Calculated properties

Formula	Space group	Functional	Result
Nb2VSb	P4_2/mmc	r²SCAN	average partial charge on niobium by Bader partitioning 0.37 e; average partial charge on vanadium by Bader partitioning 0.47 e; average partial charge on antimony by Bader partitioning -1.20 e
Sc5Si2As	I4/mcm	r²SCAN	average partial charge on scandium by Bader partitioning 1.31 e; average partial charge on silicon by Bader partitioning -2.08 e; average partial charge on arsenic by Bader partitioning -2.18 e